- C40 tantalum disilicide: r²SCAN with spin–orbit coupling (remark: not checked against measurements) Sharvin conductance per unit area through the (0001) plane 0.332 ×10¹⁵ S/m², Sharvin conductance per unit area through the (10$\bar{1}$0) plane 0.358 ×10¹⁵ S/m², Sharvin conductance per unit area through the (11$\bar{2}$0) plane 0.372 ×10¹⁵ S/m², Sharvin conductance per unit area through the (10$\bar{1}$1) plane 0.383 ×10¹⁵ S/m², direction-averaged specific Sharvin conductance 0.374 ×10¹⁵ S/m²
- calcium- and titanium-codoped wurtzite AlN, with 8.33% and 8.33% of cation sites occupied, respectively, (0001)-oriented film at -3% biaxial strain, single Al$_{40}$Ca$_4$Ti$_4$N$_{48}$ special quasirandom structure: DFT (r2SCAN) (remark: the same calculation in r2SCAN+rVV10 missed its lab check) electromechanical coupling factor kt² 2.7 %